amorphous InGaZnO4 (cooled at 270 K/ps), Zn atom (neighbours O at 1.93, 1.94 and 2.01 Å; nearest metal Ga at 2.71 Å; 2.25 Å from the defect) at an O vacancy holding one H (charge 0; as H on metal; the missing O was bonded to 1 In, 1 Ga and 1 Zn; nearest metals Ga at 1.3 Å, Zn at 2.2 Å, In at 2.3 Å, In at 3.1 Å and Ga at 3.5 Å)
functional: HSE06 on r²SCAN geometries
remark: a learned potential made the glass; it may ionize in a larger cell; this form is never the stable one in HSE06
integrated s spin density within the atom's PAW sphere: 0.029 electrons
on-site p spin magnetisation within the PAW radius: 0.038 electrons
spin-up minus spin-down d occupation in the atom's PAW sphere: 0.017 electrons

amorphous phase of In-Ga-Zn-O with 1:1:2 cation stoichiometry, Zn atom (neighbours O at 1.99, 2.03, 2.03 and 2.05 Å; H at 2.02 Å; nearest metal Zn at 2.87 Å; 2.02 Å from the defect) at an O vacancy holding one H (charge 0; as H on metal; the missing O was bonded to 1 In, 1 Ga and 2 Zn; nearest metals In at 1.6 Å, Zn at 2.3 Å, Zn at 2.4 Å, Ga at 2.4 Å and Ga at 3.5 Å)
functional: LAK on r²SCAN geometries
remark: a learned potential made the glass; this form is never the stable one in HSE06
integrated s spin density within the atom's PAW sphere: 0.003 electrons
on-site p spin magnetisation within the PAW radius: 0.003 electrons
spin-up minus spin-down d occupation in the atom's PAW sphere: 0.005 electrons

non-crystalline In-Ga oxide of metal composition In:Ga = 2:1, In atom (neighbours O at 2.06, 2.10, 2.16 and 2.16 Å; nearest metal In at 3.18 Å; 2.01 Å from the defect) at an O vacancy (charge +1; the missing O was bonded to 2 In and 1 Ga; nearest metals In at 2.0 Å, Ga at 2.0 Å, In at 2.0 Å, In at 3.5 Å and In at 3.9 Å)
functional: HSE06 on r²SCAN geometries
remark: a learned potential made the glass; the structure isn't a minimum in HSE06; it may ionize in a larger cell; this form is never the stable one in HSE06
integrated s spin density within the atom's PAW sphere: 0.062 electrons
on-site p spin magnetisation within the PAW radius: 0.034 electrons
spin-up minus spin-down d occupation in the atom's PAW sphere: 0.008 electrons

amorphous In-Ga oxide (In:Ga = 1:2), O atom (neighbours Ga at 1.93 Å (which has 4 O), Ga at 1.96 Å (3 O), Ga at 2.05 Å (4 O), In at 2.31 Å (5 O); 3.44 Å from the defect) at an O vacancy holding one H (charge 0; as H on metal; the missing O was bonded to 2 In and 2 Ga; nearest metals Ga at 1.7 Å, Ga at 2.3 Å, In at 2.4 Å, In at 2.6 Å and Ga at 3.6 Å)
functional: LAK on r²SCAN geometries
remark: a learned potential made the glass; it may ionize in a larger cell; this form is never the stable one in HSE06
integrated s spin density within the atom's PAW sphere: 0.009 electrons
on-site p spin magnetisation within the PAW radius: 0.047 electrons

non-crystalline Ga-Zn oxide of metal composition Ga:Zn = 2:1, H atom (neighbours Zn at 1.75 Å (which has 4 O); nearest O at 2.53 and 2.64 Å; H at 0.922 Å) at an O vacancy holding two H (charge +1; as H2; the missing O was bonded to 2 Ga and 2 Zn; nearest metals Ga at 2.2 Å, Ga at 2.3 Å, Zn at 2.3 Å, Zn at 2.4 Å and Zn at 3.4 Å)
functional: HSE06 on r²SCAN geometries
remark: a learned potential made the glass; this form is never the stable one in HSE06
integrated s spin density within the atom's PAW sphere: 0.046 electrons

amorphous phase of In-Ga-Zn-O with 4:1:1 cation stoichiometry, H atom (neighbours Zn at 1.67 Å (which has 3 O), In at 2.14 Å (5 O); nearest O at 2.39 and 2.71 Å) at an O vacancy with one H 2.0 Å away (charge 0; as H on metal; the missing O was bonded to 3 In and 1 Zn; the metals nearest to the vacant site are In at 1.9 Å, Ga at 1.9 Å, In at 2.5 Å, In at 3.0 Å and Zn at 3.0 Å)
functional: HSE06 on r²SCAN geometries
remark: a learned potential made the glass; the structure isn't a minimum in HSE06; it may ionize in a larger cell; this form is never the stable one in HSE06
integrated s spin density within the atom's PAW sphere: 0.022 electrons

amorphous Ga-Zn oxide (Ga:Zn = 5:1), Ga atom (neighbours O at 1.78, 1.85, 1.86 and 1.88 Å; nearest metal Ga at 3.05 Å; 2.3 Å from the defect) at an O vacancy with two H 3.8 and 4.0 Å away (charge +1; as unbonded H and H on metal; the missing O was bonded to 3 Ga; the metals nearest to the vacant site are Ga at 1.7 Å, Ga at 2.1 Å, Ga at 2.5 Å, Ga at 3.0 Å and Ga at 3.4 Å)
functional: HSE06 on r²SCAN geometries
remark: a learned potential made the glass; this form is never the stable one in HSE06
integrated s spin density within the atom's PAW sphere: -0.006 electrons
on-site p spin magnetisation within the PAW radius: -0.005 electrons
spin-up minus spin-down d occupation in the atom's PAW sphere: 0.006 electrons

amorphous In-Ga-Zn oxide (In:Ga:Zn = 1:3:6), Ga atom (neighbours O at 1.80, 1.86 and 1.87 Å; nearest metal Zn at 2.62 Å; 2.28 Å from the defect) with the most spin in its sphere at an O vacancy holding one H (charge 0; as H on metal; the missing O was bonded to 2 Ga and 2 Zn; nearest metals Zn at 2.0 Å, Zn at 2.1 Å, Ga at 2.1 Å, Ga at 2.3 Å and Zn at 3.1 Å)
functional: LAK on r²SCAN geometries
remark: a learned potential made the glass; this form is never the stable one in HSE06
integrated s spin density within the atom's PAW sphere: 0.073 electrons
on-site p spin magnetisation within the PAW radius: 0.102 electrons
spin-up minus spin-down d occupation in the atom's PAW sphere: 0.011 electrons

amorphous Ga2O3, O atom (neighbours Ga at 1.83 Å (which has 3 O), Ga at 1.89 Å (3 O), Ga at 2.01 Å (6 O); 2.16 Å from the defect) at an O vacancy with one H 2.9 Å away (charge 0; as H on metal; the missing O was bonded to 3 Ga; the metals nearest to the vacant site are Ga at 1.4 Å, Ga at 1.8 Å, Ga at 2.6 Å, Ga at 3.4 Å and Ga at 3.5 Å)
functional: HSE06 on r²SCAN geometries
remark: a learned potential made the glass; this form is never the stable one in HSE06
integrated s spin density within the atom's PAW sphere: 0.005 electrons
on-site p spin magnetisation within the PAW radius: 0.065 electrons

non-crystalline Ga-Zn oxide of metal composition Ga:Zn = 1:2, Zn atom (neighbours O at 1.90 and 1.93 Å; nearest metal Zn at 2.59 Å; 2.83 Å from the defect) at an O vacancy holding one H (charge 0; as H on metal; the missing O was bonded to 1 Ga and 3 Zn; nearest metals Ga at 2.0 Å, Zn at 2.0 Å, Zn at 2.5 Å, Zn at 2.5 Å and Zn at 2.8 Å)
functional: HSE06 on r²SCAN geometries
remark: a learned potential made the glass; this form is never the stable one in HSE06
integrated s spin density within the atom's PAW sphere: 0.085 electrons
on-site p spin magnetisation within the PAW radius: 0.059 electrons
spin-up minus spin-down d occupation in the atom's PAW sphere: 0.007 electrons

non-crystalline In-Zn oxide of metal composition In:Zn = 2:1, In atom (neighbours O at 2.01, 2.07, 2.11 and 2.44 Å; H at 1.82 Å; nearest metal Zn at 2.97 Å; 1.82 Å from the defect) at an O vacancy holding one H (charge 0; as H on metal; the missing O was bonded to 3 In; nearest metals In at 2.1 Å, In at 2.2 Å, In at 2.8 Å, In at 2.9 Å and In at 3.5 Å)
functional: HSE06 on r²SCAN geometries
remark: a learned potential made the glass; the structure isn't a minimum in HSE06; this form is never the stable one in HSE06
integrated s spin density within the atom's PAW sphere: 0.002 electrons
on-site p spin magnetisation within the PAW radius: 0.003 electrons
spin-up minus spin-down d occupation in the atom's PAW sphere: 0.001 electrons

non-crystalline In-Zn oxide of metal composition In:Zn = 1:3, H atom (neighbours Zn at 1.61 Å (which has 3 O), Zn at 1.66 Å (2 O); nearest O at 2.56 and 2.63 Å) at an O vacancy holding one H (charge 0; as H on metal; the missing O was bonded to 1 In and 3 Zn; nearest metals Zn at 1.6 Å, In at 2.1 Å, Zn at 2.1 Å, Zn at 2.1 Å and Zn at 3.1 Å)
functional: LAK on r²SCAN geometries
remark: a learned potential made the glass; it may ionize in a larger cell; this form is never the stable one in HSE06
integrated s spin density within the atom's PAW sphere: 0.039 electrons

amorphous phase of In-Ga-Zn-O with 2:3:1 cation stoichiometry, O atom (neighbours Zn at 2.01 Å (which has 5 O), In at 2.15 Å (6 O), In at 2.22 Å (4 O), In at 2.28 Å (6 O); 3.53 Å from the defect) at an O vacancy holding one H (charge 0; as H on metal; the missing O was bonded to 1 In, 1 Ga and 1 Zn; nearest metals Ga at 1.9 Å, Zn at 2.0 Å, In at 2.1 Å, In at 3.2 Å and In at 3.2 Å)
functional: HSE06 on r²SCAN geometries
remark: a learned potential made the glass; it may ionize in a larger cell; this form is never the stable one in HSE06
integrated s spin density within the atom's PAW sphere: 0.012 electrons
on-site p spin magnetisation within the PAW radius: 0.055 electrons

amorphous phase of In-Ga-Zn-O with 3:2:1 cation stoichiometry, In atom (neighbours O at 2.06, 2.06, 2.14, 2.25 and 2.26 Å; nearest metal Ga at 2.89 Å; 2.01 Å from the defect) at an O vacancy with one H 3.4 Å away (charge 0; as H on metal; the missing O was bonded to 2 In and 2 Ga; the metals nearest to the vacant site are Ga at 1.9 Å, In at 2.0 Å, Zn at 2.2 Å, Ga at 2.9 Å and Zn at 3.7 Å)
functional: HSE06 on r²SCAN geometries
remark: a learned potential made the glass; this form is never the stable one in HSE06
integrated s spin density within the atom's PAW sphere: 0.014 electrons
on-site p spin magnetisation within the PAW radius: 0.013 electrons
spin-up minus spin-down d occupation in the atom's PAW sphere: 0.009 electrons

non-crystalline In-Zn oxide of metal composition In:Zn = 1:2, H atom (neighbours Zn at 1.75 Å (which has 5 O), Zn at 1.77 Å (4 O); nearest O at 2.44 and 2.54 Å) at an O vacancy with one H 2.0 Å away (charge 0; as H on metal; the missing O was bonded to 2 In and 2 Zn; the metals nearest to the vacant site are Zn at 1.9 Å, In at 2.0 Å, In at 2.2 Å, Zn at 3.0 Å and Zn at 3.3 Å)
functional: LAK on r²SCAN geometries
remark: a learned potential made the glass; it may ionize in a larger cell; this form is never the stable one in HSE06
integrated s spin density within the atom's PAW sphere: 0.029 electrons

non-crystalline In-Ga oxide of metal composition In:Ga = 1:1, O atom (neighbours Ga at 2.07 Å (which has 5 O), In at 2.17 Å (6 O), In at 2.20 Å (6 O), In at 2.34 Å (4 O); 4.18 Å from the defect) at an O vacancy holding one H (charge 0; as H on metal; the missing O was bonded to 1 In and 2 Ga; nearest metals In at 2.1 Å, Ga at 2.1 Å, Ga at 2.2 Å, Ga at 3.1 Å and In at 3.4 Å)
functional: LAK on r²SCAN geometries
remark: a learned potential made the glass; this form is never the stable one in HSE06
integrated s spin density within the atom's PAW sphere: 0.009 electrons
on-site p spin magnetisation within the PAW radius: 0.060 electrons

amorphous In-Ga oxide (In:Ga = 1:5), O atom (neighbours Ga at 1.83 Å (which has 4 O), Ga at 1.85 Å (3 O), Ga at 2.02 Å (5 O); 3.01 Å from the defect) at an O vacancy (charge +1; the missing O was bonded to 3 Ga; nearest metals Ga at 1.9 Å, Ga at 2.0 Å, Ga at 2.4 Å, Ga at 2.9 Å and In at 3.7 Å)
functional: HSE06 on r²SCAN geometries
remark: a learned potential made the glass; this form is never the stable one in HSE06
integrated s spin density within the atom's PAW sphere: 0.004 electrons
on-site p spin magnetisation within the PAW radius: 0.042 electrons

amorphous In-Ga-Zn oxide (In:Ga:Zn = 2:1:1), In atom (neighbours O at 2.08, 2.15, 2.18, 2.18, 2.22 and 2.30 Å; nearest metal Zn at 2.93 Å; 4.99 Å from the defect) at an O vacancy holding one H (charge 0; as H on metal; the missing O was bonded to 2 In and 1 Ga; nearest metals In at 1.7 Å, Ga at 2.0 Å, In at 2.2 Å, Zn at 3.8 Å and In at 3.9 Å)
functional: LAK on r²SCAN geometries
remark: a learned potential made the glass; it may ionize in a larger cell; this form is never the stable one in HSE06
integrated s spin density within the atom's PAW sphere: 0.001 electrons
on-site p spin magnetisation within the PAW radius: 0.000 electrons
spin-up minus spin-down d occupation in the atom's PAW sphere: 0.000 electrons